| compound | space group | case | functional | remark | result |
|---|---|---|---|---|---|
| TiRu4Ge3 | I4/mmm | (100) surface, 4.2 Å film | HSE06 | doubtful: it includes the strain energy of another functional's geometry | surface energy 1.9 J/m2 |
| PtInF$_{6}$ | C2/m, No. 12 | 2D slab, 2 monolayers | r2SCAN+D3(BJ) | - | work function 6.4 eV |
| Pd$_{5}$Te(010) | Cmmm, No. 65 | d$_{slab}$ = 11.5 Å | LDA | - | density of states within about 0.2 eV of the Fermi level 0.710 states/eV per atom |
| Sc$_{2}$InAlN$_{4}$ | P4/mmm, No. 123 | - | r2SCAN | - | lattice constant a 3.155 Å; lattice constant c 8.903 Å |
| SnPtS$_{3}$Se | Cm, No. 8 | substitutional P on the Se site (P$_\text{Se}$) (next to 3 Sn), 1 in every 6 substituted | HSE06+D3(BJ) | doubtful: it includes the strain energy of another functional's geometry | substitution energy 2.1 eV |
| La$_{2}$PtPd$_{5}$ | Pbam, No. 55 | - | PBEsol | - | density of states within about 0.4 eV of the Fermi level 0.387 states/eV per atom |
| SrB2F8 | C2/m | Zn substituting for B, 1 in 8 | r2SCAN | - | substitution energy 6.4 eV |
| WReS$_{3}$Se | Cm, No. 8 | 2D slab, 3 monolayers | r2SCAN | doubtful | work function 4.1 eV |
| Cd2BiSbAs2O10 | P1 | - | LDA | doubtful: it includes the strain energy of another functional's geometry | energy of formation -1.5 eV/atom |
| RaMoF$_{6}$ | R$\bar{3}$m, No. 166 | substitutional S on the F site (S$_\text{F}$), 1 in every 18 substituted | r2SCAN | doubtful: the cells may differ in a second way, such as a distortion that only some of them made, so their differences needn't come from the stated change | lattice constant a 7.873 Å; lattice constant c 7.578 Å; mean distance from the doped site to its nearest neighbour 2.110 Å; change in volume per atom 4.843 % |
| Rb$_{2}$LiCrBr$_{6}$ | P$\bar{3}$m1, No. 164 | - | PBEsol+DMFT | - | largest lasting moment of a d shell in the paramagnet 3.164 μB; largest instantaneous moment of a d shell 3.334 μB |
| 2H-CuAlO2 | P63/mmc | (10-10) surface, 9.9 Å film | PBEsol+U | - | ionization energy 5.2 eV |